Calculated properties

At the PET-MAD-S 1.6 (machine-learned potential) level, monoclinic Be1 Sn2 Te4 Zn1 in C2/m shows a mean atomic volume of 26.4 Å³/atom.

According to LDA, tetragonal Ge3 Ir1 Sr1 in I4mm has a mean atomic volume of 19.6 Å³/atom.